DFT results

Compound & Case & Theory & Remark & Average Bader charge per Pr atom [e] & Average Bader charge per Hf atom [e] & Average Bader charge per Zr atom [e] & Average Bader charge per O atom [e] \\
\hline
Hf$_{0.5}$Zr$_{0.5}$O$_{2}$:Pr (Pca2₁, 18.8% cation-site substitution, 4.69% of O sites vacant for charge balance) & fully relaxed, single Hf$_{13}$Zr$_{13}$Pr$_{6}$O$_{61}$ SQS & r2SCAN+rVV10 & the polar phase is strongly distorted & 2.22 & 2.72 & 2.68 & -1.37 \\